Calculated properties

r2SCAN+rVV10 predicts that Ag2PbRa2 [Immm] has a magnetic moment of 0.00 μB/atom.
r2SCAN+rVV10 gives AgNbS4Ta [P3m1] a minimum plasma frequency over polarization directions of 0.39 eV, a solar absorptivity of a planar surface of 67 %, a −ε1/ε2 at 633 nm of 0.00 and a reflectivity R(λ = 633 nm) of 30 %.
HSE06 predicts that AgCl6Nb [R3] has a calculated band gap of 2.60 eV.
G0W0 from r2SCAN (with r2SCAN's spin-orbit coupling added) gives GeHKSi [P-3m1] a smallest direct bandgap in single-shot GW (G₀W₀) with spin–orbit effects of 2.42 eV and a calculated difference between the direct and fundamental band gaps (G0W0+SOC) of 0.00 eV.
PBEsol predicts that C2ILa2 [P3_121] has a D_calc of 6.23 g/cm3 and a total density of states (TDOS) at EF of 0.41 per eV per atom.
r2SCANh gives LiMgCd3P3 [Cm] a magnetic moment of 0.00 μB/atom.
r2SCAN+rVV10 gives Be4NaP3 [R-3m] a total (electronic + ionic) dielectric constant of 15.3.
r2SCAN gives AlMoNaO5 [Cc] a D_calc of 3.75 g/cm3, a signed distance to the hull of all other phases (positive above) of 74 meV per atom and a cohesive energy per atom of 5.54 eV atom⁻¹.